Task: estimate the r²SCAN result for HfCu<sub>2</sub>P<sub>2</sub> (hafnium copper phosphide) (space group No. 164).
Answer: E<sub>form</sub> -0.71 eV atom⁻¹

Q: What does r2SCAN+U give for Fe<sub>3</sub>Ca<sub>3</sub>SbSi<sub>2</sub>O<sub>14</sub> (space group No. 150)?
A: The E<sub>form</sub> is -2.57 eV atom⁻¹.

Q: What does r2SCAN+U give for Co<sub>10</sub>Ge<sub>3</sub>O<sub>16</sub> (space group No. 166)?
A: The E<sub>form</sub> is -1.50 eV atom⁻¹.

Q: What does r2SCAN+U give for NaCrF6 (space group Pnma)?
A: The E<sub>form</sub> is -2.55 eV atom⁻¹.